Simulation summary

1. SO₂ adsorbed at the bare (101) facet of anatase-phase TiO₂, associative (non-dissociative) adsorption at 0.86 nm⁻²: r²SCAN+rVV10 (remark: not checked against measurements) ΔE_ads (negative means binding) -1.02 eV
2. gaseous MgHCl, name: chlorohydridomagnesium: ωB97M-V without VV10//ωB97X-D3(BJ) (remark: not checked against measurements) mean static electronic polarizability volume α′ 6.26 Å^3
3. reaction Ti(CH3CH(CH3)O)3N* → Ti(CH3CH(CH3)O)2N* + CH3CH(CH3)O* on N/Ti-terminated TiN(100): rev-vdW-DF2 (remark: this method puts whole depositions too far uphill) reaction energy relative to isolated adsorbed species, without coadsorbate interactions 0.67 eV
4. diamond-cubic Ge (Fd-3m), H on Ge's site, charge -3, H relaxed off the site, like an interstitial beside a vacancy, no free-carrier scattering, 1e20 defects/cm³, 300 K, relaxation-time approximation: r²SCAN + T-matrix and Boltzmann transport (remark: this method missed its lab check on dopants that give free carriers; rough, as its electronic state depends on the k-points; rough, as an atom is too loosely held to be harmonic; sensitive to a small gap between the defect's levels) frequency below which phonons carry 50% of the heat 0.85 THz, phonon mean free path at 50% cumulative thermal conductivity 570 nm
5. the gas-phase dissociative ionization e⁻ + Hf(MeCp)(NMe2)2 → Hf(NMe2)2⁺ + MeCp + 2 e⁻: B2GP-PLYP-D3(BJ)//ωB97X-D3(BJ) (remark: not checked against measurements) thermochemical onset at 0 K 9.99 eV
6. the gas-phase dissociative ionization e⁻ + NiCpH → NiH + Cp⁺ + 2 e⁻: CCSD(T)//ωB97X-D3(BJ) (remark: not checked against measurements) thermochemical onset at 0 K 11.54 eV
7. Br⁻ formation from gaseous BiBr₃ by electron-induced ion-pair dissociation, leaving BiBr₂⁺: CCSD(T)//ωB97X-D3(BJ) (remark: not checked against measurements) thermochemical onset at 0 K 7.28 eV
8. gas-phase reaction In(OEt)3 + NH3 → In(NH2)(OEt)2 + EtOH: ωB97M-V//PBE0-D3(BJ) (remark: not checked against measurements; the saddle lies below the separated products; the reactants first form a complex; the barrier from the reactants' complex may be much higher) enthalpy of activation at 298 K (one step, relative to separated reactants) -41.7 kJ/mol, activation Gibbs energy ΔG‡ at 298 K and 1 bar for a single step, with separated reactants as the zero of energy 7 kJ/mol, activation Gibbs energy ΔG‡ at 500 K and 1 bar for a single step, with separated reactants as the zero of energy 40 kJ/mol, activation Gibbs energy ΔG‡ at 700 K and 1 bar for a single step, with separated reactants as the zero of energy 72 kJ/mol